Within DFT (r2SCAN), SrPdGa11 (No. 12) is found to have an absorption of a small sphere in water (400 to 700 nm) of 6.9 μm²/μm³ and an absorption of a small sphere in water (700 to 1350 nm) of 2.0 μm²/μm³.

Within DFT (r2SCAN), Ca2NiRhSn4 (No. 38) is found to have an absorption of a small sphere in water (400 to 700 nm) of 16 μm²/μm³ and an absorption of a small sphere in water (700 to 1350 nm) of 7.3 μm²/μm³.

Sc3AlO (No. 221) was studied in DFT (r2SCAN), where its absorption of a small sphere in water (400 to 700 nm) equals 16 μm²/μm³ and its absorption of a small sphere in water (700 to 1350 nm) equals 3.8 μm²/μm³.

La2Ga3 (No. 63) was studied in DFT (r2SCAN), where its absorption of a small sphere in water (400 to 700 nm) equals 16 μm²/μm³ and its absorption of a small sphere in water (700 to 1350 nm) equals 5.6 μm²/μm³.

Within DFT (r2SCAN), Ti3Fe2Cu (No. 123) is found to have an absorption of a small sphere in water (400 to 700 nm) of 12 μm²/μm³ and an absorption of a small sphere in water (700 to 1350 nm) of 5.7 μm²/μm³.

Within DFT (r2SCAN), BaCu4Zn9 (I4/mcm) is found to have an absorption of a small sphere in water (400 to 700 nm) of 15 μm²/μm³ and an absorption of a small sphere in water (700 to 1350 nm) of 4.4 μm²/μm³.

Li2LaTa2O7 (No. 139) was studied in DFT (r2SCAN), where its absorption of a small sphere in water (400 to 700 nm) equals 5.2 μm²/μm³ and its absorption of a small sphere in water (700 to 1350 nm) equals 23 μm²/μm³.

Within r2SCAN+rVV10, InSnSb (No. 160) is found to have an absorption of a small sphere in water (400 to 700 nm) of 9.0 μm²/μm³ and an absorption of a small sphere in water (700 to 1350 nm) of 2.4 μm²/μm³.

Within DFT (r2SCAN), PtAgZn4 (No. 12) is found to have an absorption of a small sphere in water (400 to 700 nm) of 18 μm²/μm³ and an absorption of a small sphere in water (700 to 1350 nm) of 3.3 μm²/μm³.

Within DFT (r2SCAN), Y3GaSi3 (No. 44) is found to have an absorption of a small sphere in water (400 to 700 nm) of 14 μm²/μm³ and an absorption of a small sphere in water (700 to 1350 nm) of 6.1 μm²/μm³.

Zr3Ti3SiAs2 (No. 189) was studied in DFT (r2SCAN), where its absorption of a small sphere in water (400 to 700 nm) equals 18 μm²/μm³ and its absorption of a small sphere in water (700 to 1350 nm) equals 3.1 μm²/μm³.

Hf3NiCu2Al3 (No. 189) was studied in DFT (r2SCAN), where its absorption of a small sphere in water (400 to 700 nm) equals 14 μm²/μm³ and its absorption of a small sphere in water (700 to 1350 nm) equals 5.0 μm²/μm³.

IrPdSi2 (No. 26) was studied in DFT (r2SCAN), where its absorption of a small sphere in water (400 to 700 nm) equals 9.7 μm²/μm³ and its absorption of a small sphere in water (700 to 1350 nm) equals 5.3 μm²/μm³.

Sc4Al3 (No. 191) was studied in DFT (r2SCAN), where its absorption of a small sphere in water (400 to 700 nm) equals 23 μm²/μm³ and its absorption of a small sphere in water (700 to 1350 nm) equals 5.3 μm²/μm³.

NbWMo (No. 156) was studied in DFT (r2SCAN), where its absorption of a small sphere in water (400 to 700 nm) equals 10 μm²/μm³ and its absorption of a small sphere in water (700 to 1350 nm) equals 3.9 μm²/μm³.

RuIrSi2 (Cm) was studied in DFT (r2SCAN), where its absorption of a small sphere in water (400 to 700 nm) equals 8.7 μm²/μm³ and its absorption of a small sphere in water (700 to 1350 nm) equals 5.1 μm²/μm³.